Simulation summary

## Al2NiY [Pnma, no. 62]
r2SCAN results
number of electrons in occupied 4d states per Y atom: 2.2
EF-referenced center of mass of the occupied Y 4d partial DOS: -2.21 eV
number of electrons in occupied 3d states per Ni atom: 8.9
EF-referenced center of mass of the occupied Ni 3d partial DOS: -2.23 eV
number of electrons in occupied 3p states per Al atom: 2.3
EF-referenced center of mass of the occupied Al 3p partial DOS: -2.91 eV

## Sr4Cu2Fe3O8Se2 [I4/mmm]
r2SCAN results
number of electrons in occupied 4p states per Se atom: 5.0
EF-referenced center of mass of the occupied Se 4p partial DOS: -3.42 eV

## MoCoBa2O6 [Fm-3m, no. 225]
r2SCAN+U results
number of electrons in occupied 2p states per O atom: 5.1
centre of gravity of the occupied O 2p states with respect to the top of the valence band: -2.49 eV

## AlZn2Au4Sr [R-3m, no. 166]
r2SCAN results
number of electrons in occupied 5d states per Au atom: 9.7
EF-referenced center of mass of the occupied Au 5d partial DOS: -5.05 eV
number of electrons in occupied 3d states per Zn atom: 10
EF-referenced center of mass of the occupied Zn 3d partial DOS: -7.59 eV
number of electrons in occupied 3p states per Al atom: 2.7
EF-referenced center of mass of the occupied Al 3p partial DOS: -4.57 eV

## AuGeTeO6 [C2/c, no. 15]
r2SCAN results
number of electrons in occupied 5s states per Te atom: 0.8
centre of gravity of the occupied Te 5s states with respect to the top of the valence band: -11.04 eV
number of electrons in occupied 5p states per Te atom: 1.3
centre of gravity of the occupied Te 5p states with respect to the top of the valence band: -6.71 eV
number of electrons in occupied 2p states per O atom: 5.0
centre of gravity of the occupied O 2p states with respect to the top of the valence band: -4.08 eV

## SrCaCuP2O8 [P-1, no. 2]
r2SCAN+U results
number of electrons in occupied 3d states per Cu atom: 9.2
centre of gravity of the occupied Cu 3d states with respect to the top of the valence band: -3.16 eV
number of electrons in occupied 3p states per P atom: 1.0
centre of gravity of the occupied P 3p states with respect to the top of the valence band: -4.82 eV
number of electrons in occupied 2p states per O atom: 5.1
centre of gravity of the occupied O 2p states with respect to the top of the valence band: -2.58 eV

## NiBa3Ge2O8 [P-3m1, no. 164]
r2SCAN+U results
number of electrons in occupied 4p states per Ge atom: 1.0
centre of gravity of the occupied Ge 4p states with respect to the top of the valence band: -3.26 eV
number of electrons in occupied 2p states per O atom: 5.2
centre of gravity of the occupied O 2p states with respect to the top of the valence band: -1.57 eV

## GdYO4H2 [Pm, no. 6]
r2SCAN results
number of electrons in occupied 5d states per Gd atom: 1.2
centre of gravity of the occupied Gd 5d states with respect to the top of the valence band: -2.27 eV
number of electrons in occupied 4f states per Gd atom: 7.1
centre of gravity of the occupied Gd 4f states with respect to the top of the valence band: -1.98 eV
number of electrons in occupied 4d states per Y atom: 1.2
centre of gravity of the occupied Y 4d states with respect to the top of the valence band: -2.24 eV

## Ga3IrNi2Hf3 [P-62m, no. 189]
r2SCAN results
number of electrons in occupied 4s states per Ga atom: 1.1
EF-referenced center of mass of the occupied Ga 4s partial DOS: -7.22 eV
number of electrons in occupied 4p states per Ga atom: 2.5
EF-referenced center of mass of the occupied Ga 4p partial DOS: -3.19 eV

## Ga4Cu2PdBa [R-3m, no. 166]
r2SCAN results
number of electrons in occupied 5p states per Ba atom: 5.9
EF-referenced center of mass of the occupied Ba 5p partial DOS: -13.86 eV
number of electrons in occupied 4d states per Pd atom: 9.3
EF-referenced center of mass of the occupied Pd 4d partial DOS: -3.74 eV
number of electrons in occupied 3d states per Cu atom: 9.7
EF-referenced center of mass of the occupied Cu 3d partial DOS: -3.45 eV

## GaCu2Ni6 [P42/mnm, no. 136]
r2SCAN results
number of electrons in occupied 4p states per Ga atom: 2.7
EF-referenced center of mass of the occupied Ga 4p partial DOS: -4.36 eV

## Zn3PtSc2 [Fmmm, no. 69]
r2SCAN results
number of electrons in occupied 3d states per Sc atom: 2.1
EF-referenced center of mass of the occupied Sc 3d partial DOS: -1.97 eV
number of electrons in occupied 5d states per Pt atom: 9.1
EF-referenced center of mass of the occupied Pt 5d partial DOS: -3.38 eV
number of electrons in occupied 3d states per Zn atom: 9.9
EF-referenced center of mass of the occupied Zn 3d partial DOS: -7.33 eV